DFT results

compound & space group & case & method & remark & result \\
\hline
Be4NiHf & P-6m2 & - & Ziman's formula (on r²SCAN's electron-phonon coupling, with PBEsol's spin-orbit correction) & - & r2SCAN phonon-limited temperature coefficient of resistivity α at room temperature with any correction for spin-orbit coupling 0.430 % per K \\
tellurobismuthite (Bi2Te3) & - & temperature: 300, bands: hse06, carriers: holes, doping: 19 & perturbation theory (r²SCAN) & - & electronic dielectric constant supplied to AMSET 22.9 \\
CaCdF4 & I41/amd & - & r²SCAN+rVV10 & - & bulk modulus 105 GPa \\
Sr4BiNTe & I4mm & - & r²SCAN+rVV10 & - & formation energy from the elements -1.34 eV/atom \\
Pd2BiO4 & P-1 & - & r2SCAN & - & bulk modulus 105 GPa \\
Sn4LiSe5 & I4/m & (001) surface plane & r²SCAN+rVV10 & - & work function φ 4.58 eV \\
BaTe4O9 & C2/c & - & DD-r²SCANH with spin-orbit coupling & - & calculated bandgap energy 5.18 eV \\
Cd5Na7 & C2/m & - & r²SCAN+rVV10, from the optical spectrum & - & Drude plasma energy ħω_p 4.67 eV \\
Y2CaGe4O12 & Cmme & (110) surface plane & r²SCAN+rVV10 & may be polar & γ_surf 1.56 J/m² \\
Cu2SiSe3 & Cc & - & r2SCAN & - & a-axis lattice thermal conductivity at room temperature (r2SCAN, phonon BTE) 3.56 W m-1 K-1; lattice contribution to the thermal conductivity along b at room temperature (Boltzmann transport, r2SCAN meta-GGA) 3.61 W m-1 K-1; κ_L,c(300 K) from DFT (r2SCAN) + phonon BTE 3.79 W m-1 K-1; r2SCAN BTE mean free path Λ_50 at 50% thermal conductivity accumulation at room temperature 139.5 nm; κ_L (avg., isotopically pure, 300 K, r2SCAN-BTE) 3.63 W m-1 K-1; four-phonon scattering fraction for heat-carrying modes at room temperature from the Boltzmann transport equation with r2SCAN 13.5 % \\
Li4Ag4Sn & I4/mmm & - & r²SCAN+rVV10 & - & theoretical density 6.38 g cm⁻³; formation energy with respect to competing phases 44 meV/atom; cohesion energy 2.71 eV/atom; electronic DOS g(E_F) 0.27 per eV per atom \\
triclinic WCuO4 & - & - & Meep, on r²SCAN with the gap of HSE06 & - & 248 nm extinction ratio as a wire-grid polarizer 6.2 dB; TM transmittance of the wire-grid polarizer at 248 nm 80 % \\
Cd4Te3Se & P-43m & - & r²SCAN+rVV10 & - & formation energy from the elements -0.56 eV/atom \\
AlIn3N4 & Cm & (111) surface plane & r2SCAN & may be polar & γ_surf 1.68 J/m² \\
Cd2TeO5 & C2/c & (100) surface plane & r2SCAN & - & γ_surf 0.85 J/m² \\
Mg7In5 & Cmmm & spin-orbit: if heavy & r2SCAN & - & Allen–Dynes logarithmic average frequency 11.5 meV; clean-limit λ_L (r2SCAN, SOC-corrected where applicable) 30 nm; coherence length ξ of the defect-free superconductor from r2SCAN, with any correction for spin-orbit interaction 4026 nm; λ⟨ω²⟩ (r2SCAN, with any SOC correction) 101 meV² \\
Y3GeO7 & C222_1 & (011) surface plane & r2SCAN & - & valence band maximum below the vacuum level 6.11 eV \\
HfZr2N4 & Cmcm & (001) surface & r2SCAN & - & valence band maximum below the vacuum level 5.55 eV \\
Ga2SrS4 & Cccm & - & a fit to the RPA's screening (on r²SCAN's bands) & - & inverse range of the dielectric screening 1.25 Å⁻¹ \\
In4SbS8 & F-43m & - & r²SCAN+rVV10 & - & cell volume per atom 24.1 Å^3/atom \\
MnAsO4·H2O & C2/c & - & r²SCAN+U & - & shear modulus 34 GPa; Young's modulus of elasticity 87 GPa \\
HfMn3 & P3m1 & - & r2SCAN & - & formation energy from the elements -0.11 eV/atom \\
Hf8C5 & R-3m & - & r2SCAN & - & theoretical density 12.48 g cm⁻³; formation energy with respect to competing phases 26 meV/atom; cohesion energy 7.71 eV/atom; electronic DOS g(E_F) 0.30 per eV per atom \\
Hf6Sn2As & P-62m & - & r2SCAN & - & calculated bandgap energy 0.00 eV \\
In4SnTe8 & R3m & - & HSEsol & - & formation energy from the elements -0.28 eV/atom \\
Al2Pt5Y & I4/mmm & - & r2SCAN & - & shear modulus 74 GPa; Young's modulus of elasticity 196 GPa \\
Ga2CuAsS2 & I-4m2 & - & r2SCAN & - & a-axis lattice thermal conductivity at room temperature (r2SCAN, phonon BTE) 11.47 W m-1 K-1; lattice contribution to the thermal conductivity along b at room temperature (Boltzmann transport, r2SCAN meta-GGA) 11.47 W m-1 K-1; κ_L,c(300 K) from DFT (r2SCAN) + phonon BTE 7.45 W m-1 K-1; r2SCAN BTE mean free path Λ_50 at 50% thermal conductivity accumulation at room temperature 147.9 nm; κ_L (avg., isotopically pure, 300 K, r2SCAN-BTE) 10.20 W m-1 K-1; four-phonon scattering fraction for heat-carrying modes at room temperature from the Boltzmann transport equation with r2SCAN 12.6 % \\
chalcopyrite AlAgTe2 & - & - & r²SCANh & without LO-TO splitting & highest Γ-point phonon frequency 318 cm-1 \\
In4YLi3 & R-3m & (11-20) surface plane & r²SCAN+rVV10 & - & γ_surf 0.91 J/m² \\
Zn2MgTe3 & Imm2 & - & Boltzmann equation in r²SCAN+rVV10 & - & off-diagonal share of the lattice thermal conductivity at room temperature from r2SCAN Boltzmann transport 0.64 %; lattice thermal conductivity anisotropy ratio κ_max/κ_min at room temperature (BTE, r2SCAN) 1.13; minimum over directions of the lattice thermal conductivity κ_l at room temperature from r2SCAN Boltzmann transport 12.80 W m-1 K-1; average frequency-normalised phonon linewidth at room temperature (Boltzmann transport, r2SCAN) 1.06 %; mean κ_lat at room temperature obtained by solving the phonon Boltzmann equation with r2SCAN force constants 13.40 W m-1 K-1 \\
K2SiAs2 & Ibam & - & HSE06 & - & calculated bandgap energy 1.72 eV \\
InBr2 & Pnna & - & r²SCAN's bands fitted to HSE06's (with spin-orbit coupling) & - & E_g used (HSE06+SOC) 3.19 eV \\